First-principles data

PBE0-D3(BJ)//ωB97X-D3(BJ) run on gas-phase dissociation PdCp(NH2) → PdCp + NH2 (remark: not checked against measurements; a structure keeps a stray imaginary mode) finished: energy required to break the bond at T = 0 K = 2.24 eV
ωB97M-V//ωB97X-D3(BJ) run on cleavage of the GaH(NH2)–NH2 bond in gas-phase GaH(NH2)2 (remark: not checked against measurements) finished: energy required to break the bond at T = 0 K = 3.87 eV
B2GP-PLYP-D3(BJ)//ωB97X-D3(BJ) run on reaction CrOF(g) → CrF(g) + O(g) (remark: not checked against measurements; spin-contaminated) finished: energy required to break the bond at T = 0 K = 4.86 eV
B2GP-PLYP-D3(BJ)//ωB97X-D3(BJ) run on reaction AlBrI2(g) → AlBrI(g) + I(g) (remark: not checked against measurements) finished: energy required to break the bond at T = 0 K = 3.35 eV
PBE0-D3(BJ)//ωB97X-D3(BJ) run on reaction SnCl2I(g) → SnCl2(g) + I(g) (remark: not checked against measurements) finished: energy required to break the bond at T = 0 K = 0.90 eV
PBE0-D3(BJ)//ωB97X-D3(BJ) run on gas-phase dissociation SbCl2(OMe) → SbCl(OMe) + Cl (remark: not checked against measurements) finished: energy required to break the bond at T = 0 K = 3.55 eV
PBE0-D3(BJ)//ωB97X-D3(BJ) run on gas-phase dissociation SiCpF → SiCp + F (remark: not checked against measurements) finished: energy required to break the bond at T = 0 K = 6.10 eV
PBE0-D3(BJ)//ωB97X-D3(BJ) run on the gas-phase dissociation Ir(CO)(NH3) → Ir(NH3) + CO (remark: not checked against measurements) finished: energy required to break the bond at T = 0 K = 3.67 eV
PBE0-D3(BJ)//ωB97X-D3(BJ) run on reaction ZrOI(g) → ZrI(g) + O(g) (remark: not checked against measurements; a ground state's spin is unsure) finished: energy required to break the bond at T = 0 K = 7.63 eV
ωB97M-V//ωB97X-D3(BJ) run on gas-phase dissociation Si(OH)(OEt) → Si(OEt) + OH (remark: not checked against measurements) finished: energy required to break the bond at T = 0 K = 5.38 eV
ωB97M-V//ωB97X-D3(BJ) run on cleavage of the Mo(OH)2–OH bond in gas-phase Mo(OH)3 (remark: not checked against measurements) finished: energy required to break the bond at T = 0 K = 4.45 eV
CCSD(T)//ωB97X-D3(BJ) run on the gas-phase dissociation LuH → Lu + H (remark: not checked against measurements; includes a large, rough spin-orbit shift; an atom's spin-orbit lowering may be too small) finished: energy required to break the bond at T = 0 K = 3.16 eV